r2SCAN+D3(BJ) gives Sn2S2SeTe in P3m1, No. 156 (+1% [1-100] uniaxial strain) a mean transverse strain of -0.341 %.